Q: What does GW (G₀W₀@r2SCAN) give for a neutral P-site vacancy (site 2 of 2) in Al7P4As3 (P1, no. 1) (28-site supercell)?
A: The theoretical maximum bandgap in the neighbourhood of the Fermi energy is 0.690 eV and the theoretical energy separation between the highest filled and lowest empty states is 0.509 eV.

Task: estimate the HISS+SOC result for the (110) surface of magnesium cadmium selenide MgCd2Se3 (C2/m, no. 12) (slab thickness = 11.2 Å).
Answer: ionisation energy 5.6 eV